DFT (PBEsol) predicts that the (11$\bar{2}$0) face of delafossite AlCuO$_2$ [R$\bar{3}$m] (8.5 Å thick film) has a surface energy of 1.47 J/m².